First-principles data

HSE06 hybrid DFT predicts that orthorhombic sodium palladium sulfide Na$_2$Pd$_3$S$_4$ [Immm] has a calculated energy gap of 1.6 eV.
r2SCAN+U gives tetragonal titanium vanadium fluoride TiVF$_8$ [P4/mmm] a largest atomic magnetic moment of 0.76 Bohr magnetons, a spontaneous magnetization of 0.00 T and a lowest energy among non-FM spin configurations, referenced to FM of -28 meV per magnetic atom.